First-principles data

4H-CSi, beryllium at the carbon position, 4H, C(k) site, q = -1, S = 1/2, approx. Cs symmetry by DD-PBE0 on HSE06 geometries → total spin population on the Be atoms 0.31 electrons, total spin population on the C atoms 0.32 electrons, total spin population on the Si atoms 0.38 electrons